Task: estimate the r2SCAN+rVV10 result for tetragonal MoO2 (101) on top of orthorhombic AlGaN2 (100) [wurtzite (11-20)] (remark: this method failed a lab check: work of separation).
Answer: separation work 2.92 J/m²

Q: What does r2SCAN+rVV10 give for Ni (111)/Ca-ended orthorhombic perovskite-structured CaTiO3 (010) (remark: this method failed a lab check: a work of adhesion's change between two substrates)?
A: The ideal work of separation (W_sep) is 1.19 J/m², the work of adhesion Wad (at most 2γ_metal) is 1.19 J/m² and the contact angle is 121 degrees.